the reaction O2* → 2 O* on Ir(111) precovered with 1.9 hfac per nm², 1.61 nm² cell, hfac: hexafluoroacetylacetonate | harmonic transition-state theory on rev-vdW-DF2 (remark: this method missed its lab check on clean surfaces' barriers; any barrier to entering the layer is left out) | log10 of the reactive sticking probability at 300 °C, assuming no blocking by the layer 0.0
CH3CH(CH3)OH(ad) → CH3C(CH3)OH(ad) + H(ad) on Cp/Rh(111) (Cp precoverage 1.9 × 10¹⁴ cm⁻²), periodic surface cell of 1.57 square nanometres | harmonic transition-state theory on rev-vdW-DF2 (remark: this method missed its lab check on clean surfaces' barriers; any barrier to entering the layer is left out; may be too fast, as any rise to the separated fragments isn't counted) | log10 of the reactive sticking probability at 300 °C, assuming no blocking by the layer -3.3
SiH2I2(ad) → SiH2I(ad) + I(ad) on Ni-terminated δ-Ni2Si(100) (axis lengths b < a < c) with Ni precoverage 22.9 nm⁻², periodic surface cell of 1.05 square nanometres | harmonic transition-state theory on r²SCAN+rVV10//rev-vdW-DF2 (remark: the same calculation in rev-vdW-DF2 missed its lab check on clean surfaces' barriers; may include the slab's own magnetism; the saddle is mainly another motion than the bond's breaking; further bonds break past the saddle) | log10 of the reactive sticking probability at 300 °C 0.0
reaction Ni(acac)2* → Ni(acac)* + acac* on Ni/Si-terminated NiSi(111) precovered with 3.9 CH3 per nm², 1.54 nm² cell, acac: acetylacetonate | harmonic transition-state theory on rev-vdW-DF2 (remark: this method missed its lab check on clean surfaces' barriers; the path may rise further; a lower path may have been missed; any barrier to entering the layer is left out; only an estimate, as no saddle converged; may be too fast, as any rise to the separated fragments isn't counted; DFT didn't follow the whole path) | log10 of the reactive sticking probability at 300 °C, assuming no blocking by the layer 0.0
elementary step HCl* → Cl* + H* on the Si-terminated TaSi2(10-12) surface bearing 9.2 pre-adsorbed Cl per nm², periodic surface cell of 1.53 square nanometres | harmonic transition-state theory on optB88-vdW//rev-vdW-DF2 (remark: the same calculation in rev-vdW-DF2 missed its lab check on clean surfaces' barriers; the layer has a lower arrangement that the search missed; the surface itself rearranges; the layer rearranges into a higher form than its reference, and a lower one may exist; may include a further rebuilding of the surface; the layer is metastable) | log10 of the reactive sticking probability at 300 °C, assuming no blocking by the layer -12.4
decomposition of SiH4* into SiH3* and H* over Si-terminated C54 TiSi2(111) with CH3 preadsorbed at 10.3 × 10¹⁴ cm⁻², periodic surface cell of 1.36 square nanometres | harmonic transition-state theory on RPBE//rev-vdW-DF2 (remark: the layer has a lower arrangement that the search missed; the surface itself rearranges; may include a further rebuilding of the surface) | log10 of the reactive sticking probability at 300 °C, assuming no blocking by the layer -16.2
H transfer to the surface (SiH2Cl2* → SiHCl2* + H*) on the Si-terminated Mo3Si(110) slab with a preadsorbed Cl layer of 8.9 atoms nm⁻², periodic surface cell of 1.35 square nanometres | harmonic transition-state theory on RPBE//rev-vdW-DF2 (remark: the barrier may be too low, as DFT didn't follow the whole path) | log10 of the reactive sticking probability at 300 °C, assuming no blocking by the layer -32.7
Al(C2H5)3* dissociation to Al(C2H5)2* and C2H5* on the Al-terminated Al3Ti(110) surface at a precoverage of 10.0 Cl nm⁻², periodic surface cell of 1.4 square nanometres | harmonic transition-state theory on optB88-vdW//rev-vdW-DF2 (remark: the same calculation in rev-vdW-DF2 missed its lab check on clean surfaces' barriers; the layer has a lower arrangement that the search missed; the surface itself rearranges; may include a further rebuilding of the surface; no saddle was found on the path; may be too fast, as any rise to the separated fragments isn't counted) | log10 of the reactive sticking probability at 300 °C, assuming no blocking by the layer -0.3
reaction Ru(CO)4* → Ru(CO)3* + CO* on Ru/Si-terminated CsCl-type RuSi(110) precovered with 16.5 Ru per nm², periodic surface cell of 0.97 square nanometres | harmonic transition-state theory on RPBE//rev-vdW-DF2 (remark: the program warned about an electronic state; may be too fast, as any rise to the separated fragments isn't counted) | log10 of the reactive sticking probability at 300 °C 0.0
the reaction (CH3)3CNH2* → CH3C(CH2)(CH3)NH2* + H* on Mo(110) precovered with 2.3 (EtCp) per nm², 1.75 nm² cell | harmonic transition-state theory on rev-vdW-DF2 (remark: this method missed its lab check on clean surfaces' barriers; any barrier to entering the layer is left out; may be too fast, as any rise to the separated fragments isn't counted) | log10 of the reactive sticking probability at 300 °C, assuming no blocking by the layer -5.0
the reaction AlH(CH3)2* → AlH(CH3)* + CH3* on Al/Sc-terminated Al3Sc(111) precovered with 10.3 Sc per nm², 1.16 nm² cell | harmonic transition-state theory on optB88-vdW//rev-vdW-DF2 (remark: the same calculation in rev-vdW-DF2 missed its lab check on clean surfaces' barriers; the program warned about an electronic state; further bonds break past the saddle) | log10 of the reactive sticking probability at 300 °C 0.0
elementary step SiHCl3* → SiHCl2* + Cl* on NiSi2(111) (Si termination) with CO pre-adsorbed at 7.8 per nm², periodic surface cell of 1.15 square nanometres | harmonic transition-state theory on optB88-vdW//rev-vdW-DF2 (remark: the same calculation in rev-vdW-DF2 missed its lab check on clean surfaces' barriers; the layer has a lower arrangement that the search missed; the surface itself rearranges; counts from the reactant's rearranged layer; the top may be too high, as its layer is in a higher form than the reactant's; the layer is metastable; the barrier may be too low, as DFT didn't follow the whole path) | log10 of the reactive sticking probability at 300 °C, assuming no blocking by the layer -18.8